Simulation summary

r2SCAN gives the (0 0 1) facet of Ba3In2O5F2 (I4/mmm) a surface formation energy of 0.34 J/m².

r2SCAN predicts that the (10-10) facet of LuRu6P4 (P-6m2) has a surface formation energy of 2.33 J/m².

r²SCAN+rVV10 predicts that the (1 0 1) facet of CdSiBi2 (I-42d) has a surface formation energy of 0.56 J/m².

r2SCAN gives the (001) surface of TlNbTeO6 (Ima2) a surface formation energy of 0.91 J/m².